First-principles data

DFT-r2SCAN run on Pd2Sn3 [P6_3/mmc], (0001) surface, thickness t = 13.0 Å (remark: doubtful: the k-mesh, or the interpolation on it, may be too coarse) finished: slab thickness d between the centres of the outermost atoms = 11.00 Å, minimum interatomic distance = 2.652 Å
DFT-HSE06 run on ScHfZn2 [P4/mmm], (110) surface, thickness t = 9.2 Å finished: calculated band gap = 0.0 eV
PET-OMAD-S (machine-learned potential) run on Sr2Pd [I4/mcm], (101) surface, 5.1 Å film finished: E_surf = 0.4 J m-2
PET-OMat-S (machine-learned potential) run on Ni6Zn2N [Fm-3m] (remark: without LO-TO splitting) finished: highest Γ-point phonon frequency = 601 cm-1
SOGGA run on TiMnAl2 [P4/mmm] finished: total magnetic moment per atom = 0.6 μB/atom
HISS run on iridium(IV) fluoride [Fdd2], (100) surface, thickness t = 9.4 Å finished: maximum spin magnetic moment on a single atom = 1.702 μB
DFT-r2SCAN run on indium monoarsenide, Na_In defect, substituted fraction x = 1/16 (remark: doubtful: the moment doesn't fit the electron count, so bands are partly filled on this k-mesh) finished: calculated electronic gap between occupied and empty levels = 0.000 eV
DFT-r2SCAN run on Ti5CuSb2 [C2/c], neutral V_Ti defect (15-fold site), 32-atom supercell, elemental reference states finished: formation energy = 2.1 eV
DFT-r2SCAN run on Hf4GeC2P [P-6m2], B_C defect, substituted fraction x = 1/8 finished: unit-cell parameter a = 3.378 Å, unit-cell parameter c = 12.66 Å, average distance from the dopant site to its 6 nearest neighbors = 2.343 Å, per-atom volume change ΔV/V0 = 0.805 %
revTPSS run on HfSiC2 [Pmc2_1] finished: calculated band gap = 0.2 eV
OFR2 run on LaCo2 [P6/mmm] finished: total magnetic moment per atom = 0.5 μB/atom
DFT-HSE06 run on Y3Ir2AgIn3 [P31m], Zn_Ir defect, substituted fraction x = 1/6 (remark: doubtful: it includes the strain energy of another functional's geometry) finished: energy of substitution = 0.4 eV
r2SCAN+rVV10 run on MgZrN2 [I4_1/amd], (110) surface, thickness t = 4.7 Å finished: VBM depth below vacuum = 3.7 eV
DFT-r2SCAN run on Ga8As5Sb3 [P-4] finished: unit-cell parameter a = 5.852 Å, unit-cell parameter c = 11.64 Å
DFT-HSE06 run on Cu2ZnSnSSe3 [P1], Br_S defect, substituted fraction x = 1/4 (remark: doubtful) finished: calculated largest spacing between adjacent energy levels near the Fermi level = 0.541 eV; vs expt.: Cu2ZnSn(S0.25Se0.75)4 (alloy, kesterite, I-4): optical gap = 1.1 eV (film, solar cell absorber, S/(S+Se) ratio by EDS, external quantum efficiency)
HSE06+D3(BJ) run on ZrSnSSe3 [Pmn2_1], 2D sheet, 1-layer slab (remark: doubtful: this k-mesh is coarse for a metal) finished: VBM depth below vacuum = 6.5 eV